| Compound | Space group | System | Functional | Remark | Result |
|---|---|---|---|---|---|
| Pt2NiAl3 | P-4m2 | Hg substituting for Al (site 1 of 3), 1 in 12 | LDA | - | N(E) within ~0.4 eV of EF 0.522 states/eV per atom |
| Ru3PtCu2Al2 | Fmmm | - | r2SCAN | doubtful: the cell and its end members may not have kept one structure | ΔH_mix relative to Pt₂CuAl (P4/mmm) and Ru₂CuAl (P4/mmm) 15.80 meV per atom |
| Bi₃Te₂Se₂ | C2/m, No. 12 | (001) facet, 14.8 Å film | rVV10 | doubtful: it includes the strain energy of another functional's geometry | E_surf 0.31 J m⁻² |
| YIn₇ | Fm3̄m, No. 225 | substitutional Cd impurity at the In site (Cd_In) (next to 10 In and 2 Y), 1 in 28 | mBEEF | - | N(E) within ~0.4 eV of EF 0.465 states/eV per atom |
| PdNiGe | P4/nmm | Pt substituting for Ni, 1 in 8 | rev-vdW-DF2 | - | N(E) within ~0.4 eV of EF 0.232 states/eV per atom |
| Ta₉VGe₆ | Amm2, No. 38 | - | HSE06 | - | N(E) within ~0.4 eV of EF 0.390 states/eV per atom |
| Fe₂CoNi₂ | R3̄m, No. 166 | (101̄1) facet, 4.3 Å film | r2SCAN+rVV10 | - | net spin moment 1.88 μ_B/atom |
| Ca₆IrAg₅ | Cmmm, No. 65 | (010) facet, 7.6 Å film | HSEsol | doubtful: it includes the strain energy of another functional's geometry | E_surf 0.64 J m⁻² |
| LiNbO3-type LiUO₃ | - | substitutional Hg impurity at the Li site (Hg_Li), 1 in 8 | PBEsol+U | - | total spin moment ms of the cell 8.998 Bohr magnetons; maximum site-projected spin moment 0.879 Bohr magnetons |
| Ru2Al3 | I4/mmm | Bi substituting for Al (next to 6 Al and 8 Ru), 1 in 15 | r2SCAN | - | N(E) within ~0.4 eV of EF 0.219 states/eV per atom |
| Ba3Sn2O7 | I4/mmm | Fe substituting for Sn, 1 in 4 | r2SCAN-L | doubtful: it includes the strain energy of another functional's geometry | substitutional energy 1.80 eV |
| K2HOBr | P21/m | (100) surface, 19.0 Å film | r2SCAN | - | ionization energy 4.70 eV |